Simulation summary

rhombohedral InSe (R3m), +1.5% biaxial strain in the (0001) plane, other dimensions held by CHGNet 0.3.0+D3(BJ) (machine-learned potential) (remark: without LO-TO splitting) → maximum zone-center phonon frequency (no LO-TO splitting) 159 cm-1 [experimental value: unstrained InSe (γ (3R), R3m): highest zone-centre phonon 225 cm⁻¹ (single crystal, A1 nonpolar mode, Raman scattering)]